{"compound": "Ba3SnN", "space_group": "No. 194", "method": "r2SCANh", "crystal density [g/cc]": 5.22, "decomposition energy (negative if stable) [meV per atom]": 26}
{"compound": "Pr3Pd4Ge4", "space_group": "Immm", "system": "(112) surface", "method": "r²SCAN", "E_surf [J m⁻²]": 1.2}
{"compound": "W2NiB2", "space_group": "No. 71", "method": "HSE06, intrinsic part, bands filled at 300 K", "spin Hall conductivity (HSE06) [ħ/e S/cm]": -1658, "SHC for spin along the spin-current direction (HSE06) [ħ/e S/cm]": 387}
{"compound": "SrZnSnSe4", "space_group": "Ama2", "system": "(110) surface", "method": "r2SCAN+rVV10", "E_surf [J m⁻²]": 0.4}
{"compound": "TiCuGeAs", "space_group": "No. 129", "method": "r²SCAN", "magnetic moment [μ_B/atom]": 0.0}
{"compound": "Ti4Ni3", "space_group": "No. 148", "method": "r²SCAN", "maximum on-site magnetic moment [μ_B]": 0.85, "μ_0M_s [T]": 0.00, "magnitude of the spin polarization at the Fermi level [%]": 0.00}
{"compound": "Mg5NiO6", "space_group": "C2/m", "method": "r²SCAN", "compression modulus [GPa]": 174}
{"compound": "Ti2O(PO4)2", "space_group": "No. 12", "method": "HSE", "lattice contribution to the thermal conductivity at 300 K, maximum over all directions (Boltzmann transport, HSE06) [W/(m K)]": 8.08}
{"compound": "V6RhSi", "space_group": "No. 200", "method": "r2SCAN+rVV10", "crystal density [g/cc]": 6.98, "decomposition energy (negative if stable) [meV per atom]": 23, "crystal binding energy relative to isolated atoms [eV per atom]": 5.45, "density of states at the Fermi level [per eV per atom]": 1.13}
{"compound": "Mg2CdS3", "space_group": "No. 36", "method": "r²SCAN", "magnetic moment [μ_B/atom]": 0.0}
{"compound": "2H-tantalum disulphide", "method": "r²SCAN", "minimum plasma energy over polarizations [eV]": 1.21, "ratio of the second-largest to the largest principal plasma energy": 1, "solar absorptivity of a planar surface [%]": 70, "visible light transmission (VLT) at 10 nm film thickness [%]": 73, "plasmonic FOM (−Re ε/Im ε) at 633 nm": 0.00, "reflectivity R(λ = 633 nm) [%]": 21}
{"compound": "Fe8Co2Si", "space_group": "C2/m", "system": "double counting: fixed, bands: r2scan, kelvin: 600", "method": "r2SCAN+DMFT at 600 K with a fixed double counting", "relative resistivity variation (assumed scattering rate 1/τ → 0.1/τ) [%]": 5, "DMFT-calculated S²/ρ in the PM phase at 600 K [μW/(cm K²)]": 0.0, "electronic thermal conductivity κ_e in the paramagnetic state at 600 K from DMFT [W/(m K)]": 15.7}
{"compound": "ThNiAg", "space_group": "No. 189", "method": "r²SCAN", "heat of formation [eV per atom]": -0.3}
{"compound": "disodium trititanate", "space_group": "No. 11", "method": "r2SCAN, on the structure from r2SCANh", "ε_∞ (r2SCAN)": 4.16}
{"compound": "BiSc(BO3)2", "space_group": "R-3", "method": "HSE", "calculated electronic band gap [eV]": 5.2}
{"compound": "orthorhombic MnNiGe", "space_group": "Pnma", "method": "r²SCAN", "heat of formation [eV per atom]": -0.3}
{"compound": "chalcopyrite silver selenogallate", "space_group": "No. 122", "system": "(1 1 0) facet", "method": "r²SCAN", "VBM depth below vacuum [eV]": 5.9}
{"compound": "BiBr2Cl", "space_group": "No. 12", "method": "HSE06+D3", "volume per atom [Å^3/atom]": 33}
{"compound": "SrNiAs2", "space_group": "Cmcm", "system": "(151) surface, no spin", "method": "r2SCAN+rVV10", "E_surf [J m⁻²]": 0.9}
{"compound": "CsNdZnTe3", "space_group": "No. 63", "method": "r2SCAN+rVV10", "lattice thermal conductivity along the most conductive direction at 300 K (BTE, r2SCAN) [W/(m K)]": 1.52}
{"compound": "Ti5ZnGa3", "space_group": "No. 193", "method": "r²SCAN", "volume per atom [Å^3/atom]": 16}
{"compound": "CuPt-ordered InSb0.5As0.5", "space_group": "No. 160", "method": "r²SCAN", "magnetic moment [μ_B/atom]": 0.0}
{"compound": "Ta5SeS", "space_group": "No. 107", "method": "phonons alone in PBEsol, at 300 K", "electron mean free path λ (300 K) [nm]": 8.5}
{"compound": "Mg4Nb2O9", "space_group": "P-3c1", "method": "Boltzmann equation in r2SCAN", "relative coherence contribution to the lattice thermal conductivity at 300 K (BTE, r2SCAN) [%]": 8.22, "ratio of largest to smallest principal lattice thermal conductivity at 300 K from the phonon Boltzmann equation at the r²SCAN level": 1.07, "lattice thermal conductivity along the least conductive direction at 300 K (r2SCAN) [W/(m K)]": 7.44, "mean relative phonon linewidth at 300 K (BTE, r2SCAN) [%]": 1.77, "average κ_L at 300 K (BTE, r2SCAN) [W/(m K)]": 7.61}
{"compound": "buetschliite (K2Ca(CO3)2)", "method": "rev-vdW-DF2", "crystal density [g/cc]": 2.63, "decomposition energy (negative if stable) [meV per atom]": -16, "measured": "density 2.61 g/cm³ (bütschliite, X-ray density)"}
{"compound": "Mn3Ga2Al", "space_group": "No. 65", "method": "r²SCAN", "shear modulus μ [GPa]": 71, "modulus of elasticity [GPa]": 173}
{"compound": "YAu2Zn3", "space_group": "No. 191", "method": "r²SCAN", "magnetic moment [μ_B/atom]": 0.0}
{"compound": "Cr5Si", "space_group": "Cmmm", "system": "(010) surface", "method": "r²SCAN", "E_surf [J m⁻²]": 1.9}
{"compound": "Nb3TeI7", "space_group": "No. 160", "method": "DD-r2SCANH with spin-orbit coupling", "DD-r2SCANH minimum direct gap minus fundamental gap [eV]": 0.06}
{"compound": "sulvanite-type copper tantalum selenide", "space_group": "No. 215", "method": "r2SCAN+rVV10", "calculated E_g (direct) [eV]": 2.18}
{"compound": "SrBiBS4", "space_group": "No. 12", "method": "r2SCAN+rVV10", "magnetic moment [μ_B/atom]": 0.0}
{"compound": "MnFeP2", "space_group": "No. 26", "method": "r²SCAN", "ratio of the second-largest to the largest principal plasma energy": 0.91, "solar absorptivity of a planar surface [%]": 50, "visible light transmission (VLT) at 10 nm film thickness [%]": 23, "plasmonic FOM (−Re ε/Im ε) at 633 nm": 0.00, "reflectivity R(λ = 633 nm) [%]": 49, "ΔR between polarizations at 633 nm [points]": 6}